[PBEsol] 2-atom Rh cluster on bare C54-TiSi2(001), lowest-energy configuration found, surface reaction allowed (remark: the same calculation in r2SCAN+rVV10 missed its lab check; it reacts with the surface, and a lower structure may well be missing; the thin slab distorts; the surface is metastable, as it has a lower form): energy per atom above the bulk-metal reference = -0.50 eV, Eb = (E_slab + n E_atom − E_cluster/slab)/n = 7.17 eV
[r²SCAN with HSE06 band edges] monoclinic ZrO2, yttrium replacing zirconium, using elemental reference phases for the atomic chemical potentials (remark: not checked against measurements): energy of defect formation with the Fermi level at the gap centre = 0.85 eV, equilibrium charge state for a mid-gap Fermi level = -1 e
[detailed balance with unit sticking on r²SCAN+rVV10//rev-vdW-DF2] cyclo[CH2CH2CH2CHCH] adsorbed on W(110) (remark: the same calculation in rev-vdW-DF2 missed its lab check on binding energies): base-10 logarithm of the desorption rate constant in s⁻¹ at 200 °C = -6.8, base-10 logarithm of the desorption rate constant in s⁻¹ at 300 °C = -2.5, base-10 logarithm of the desorption rate constant in s⁻¹ at 400 °C = 0.5
[scalar-relativistic r²SCAN] pair of neutral Cu and Rh atoms in vacuum, lowest-energy electronic solution found: relative energy E_rel of the second-lowest vs. the lowest electronic configuration found at 0.3 Å = 0.45 eV, relative energy E_rel of the second-lowest vs. the lowest electronic configuration found at 0.4 Å = 0.19 eV, relative energy E_rel of the second-lowest vs. the lowest electronic configuration found at 0.45 Å = 0.50 eV, relative energy E_rel of the second-lowest vs. the lowest electronic configuration found at 0.6 Å = 0.66 eV, relative energy E_rel of the second-lowest vs. the lowest electronic configuration found at 0.7 Å = 0.62 eV, relative energy E_rel of the second-lowest vs. the lowest electronic configuration found at 0.8 Å = 0.59 eV